ordered Sr0.25Ca0.75O3 [C2]; HSE06 hybrid DFT; theoretical bandgap energy: 4.5 eV